Calculated properties

| compound | case | theory | remark | shortest cell edge in the pseudocubic setting [Å] | intermediate edge length of the pseudocubic cell [Å] | max(apc, bpc, cpc) [Å] |
|---|---|---|---|---|---|---|
| lanthanum-doped tetragonal HfO₂ (space group P42/nmc) with La on 6.25% of its cation sites and compensating vacancies on 1.56% of its O sites | coherent with the (111) plane of the polar phase at 0% biaxial strain, in its own most stable orientation, one SQS supercell (Hf₃₀La₂O₆₃) | LDA | not checked against measurements; the tetragonal cell is distorted, and is tetragonal only on average | 5.062 | 5.071 | 5.111 |
| nonpolar orthorhombic Pbcn polymorph of Hf₀.₅Zr₀.₅O₂ in which Gd occupies 6.25% of the metal positions and F occupies 3.12% of the anion positions | cell and ions relaxed to zero stress, single Hf₁₅Zr₁₅Gd₂O₆₂F₂ SQS cell | r²SCAN | not checked against measurements | 4.995 | 5.239 | 5.734 |
| tetragonal (P42/nmc) HfO2 with La on 6.25% of the cation sites and F on 3.12% of the anion sites | stress-free, one quasi-random Hf30La2O62F2 cell | HSE | not checked against measurements; the tetragonal cell is distorted, and is tetragonal only on average | 5.121 | 5.122 | 5.291 |
| P21/c Hf₀.₅Zr₀.₅O₂ with 6.25% of the cations replaced by Gd, charge-balanced by O vacancies at 1.56% site concentration | coherent with the (001) plane of the polar phase at 0% biaxial strain, in its own most stable orientation, one SQS supercell (Hf₁₅Zr₁₅Gd₂O₆₃) | r2SCAN+rVV10 | not checked against measurements | 5.058 | 5.269 | 5.301 |